crystal  space group  case  functional  result
MgIn2S4  P4122  -  HSE06 hybrid DFT  theoretical smallest direct band-gap energy Eg,dir 2.24 eV
Ni4ZnZr  F-43m  -  r2SCAN meta-GGA  compression modulus 188 GPa
CoFe5  Cmmm  -  r2SCAN meta-GGA  volume 12 Å^3/atom
MgNa2O4Si  Pc  -  r2SCAN meta-GGA  enthalpy of formation -2.7 eV atom⁻¹
CoCrSi  Pnma  -  r2SCAN meta-GGA  compression modulus 169 GPa
LiNi4O5  I4/m  -  r2SCAN meta-GGA  volume 9 Å^3/atom
Ag2Cl3  R-3c  -  r2SCAN+rVV10  maximum atomic magnetic moment μ_max 0.23 μ_B; saturation magnetic polarisation Js 0.10 T; abs(P(EF)) 57 %; energetic preference for ferromagnetism over the lowest-lying alternative ordering 9 meV per magnetic atom
Cu2NbNi5  I4/mmm  -  linear response in PBEsol  EPC constant λ 0.11
ordered Mg0.5Zn0.5S  P-4m2  -  r2SCAN+rVV10  maximum thickness-extensional electromechanical coupling k_t² 1.2 %; maximum longitudinal piezoelectric strain coefficient 4.1 pC/N; maximum longitudinal piezoelectric constant e33 0.30 C/m²; maximum effective transverse piezoelectric coefficient e31,f 0.29 C/m²; maximum longitudinal piezoelectric voltage coefficient 61.8 mV m/N; maximum energy harvesting figure of merit e31,f²/ε 1.3 GPa
La2MgO4  Cmce  gap: G0W0, wavelength: 193, period: 100, width: 30, height: 150  Meep, on r2SCAN with the gap of G0W0 from r2SCAN  WGP ER (λ = 193 nm) 0.9 dB; transmittance of the wire-grid polariser at a wavelength of 193 nm 90 %
NaRhBi  Pnma  -  Meep, on r2SCAN+rVV10  WGP ER (λ = 193 nm) 16.7 dB; transmittance of the wire-grid polariser at a wavelength of 193 nm 26 %
barium indium tantalate (Ba2InTaO6)  Fm-3m  -  r2SCAN meta-GGA  high-frequency dielectric constant ε∞ (r2SCAN) 4.34
AsBaCdF  P4/nmm  -  HSE06 hybrid DFT  enthalpy of formation -2.0 eV atom⁻¹
AsCdP  I212121  -  HSE06 hybrid DFT  theoretical electronic band gap 1.1 eV
Ba2H6MnO6  P21/c  -  r2SCAN+U  maximum atomic magnetic moment μ_max 4.22 μ_B; saturation magnetic polarisation Js 0.00 T; energetic preference for ferromagnetism over the lowest-lying alternative ordering -2 meV per magnetic atom
Ni7Ir3  C2/m  -  r2SCAN meta-GGA  compression modulus 246 GPa
ordered Mg0.5Hg0.5Se  I-42d  temperature: 300  r2SCAN meta-GGA  κph ∥ c (300 K, BTE, r2SCAN) 0.83 W/m·K
CsLaZnTe3  Cmcm  -  r2SCAN meta-GGA  high-frequency dielectric constant ε∞ 5.84
AlBCu2S4  I-4  -  r2SCAN meta-GGA  κ_lat along the a axis at 300 K from the phonon Boltzmann equation in r2SCAN 6.73 W/m·K; κph(300 K) parallel to b from the Peierls–Boltzmann equation at the r²SCAN level 6.73 W/m·K; κph ∥ c (300 K, BTE, r2SCAN) 8.03 W/m·K; Λ50 at 300 K (phonon BTE, r2SCAN) 180.1 nm; mean κ_lat at 300 K with no phonon–isotope scattering (r2SCAN phonon BTE) 7.22 W/m·K; 4-phonon to total scattering rate ratio for heat-carrying modes (phonon BTE, r2SCAN, 300 K) 9.4 %
AlPtSc4  F-43m  -  r2SCAN meta-GGA  theoretical electronic band gap 0.0 eV
HgMg2Se4Zn  I-42m  -  r2SCAN+rVV10  volume 26 Å^3/atom
O2Te4V3  C2/m  (20-1) facet  r2SCAN meta-GGA  workfunction 5.2 eV
D019 GaMn3  P63/mmc  (0001) facet  r2SCAN meta-GGA  surface energy σ 1.4 J/m^2
FePt8  I4/mmm  -  r2SCAN meta-GGA  rigidity modulus 87 GPa; elastic modulus 236 GPa